Computed values

[r2SCAN+rVV10] dried amorphous SiO2, with strained, exposed Si and 1.4 free OH per nm², reaction O-H* + Si2Cl6 → O-Si(SiCl3)Cl2* + HCl (first ligand exchange; SiCl3 = trichlorosilyl), 1.45 nm² cell (remark: this method missed its lab check on barriers; includes a rearrangement after desorption; may bind too strongly, as part of the slab is held; one patch of a glass that a learned potential made): overall barrier (largest rise from any state to a later one, desorption included) = 0.88 eV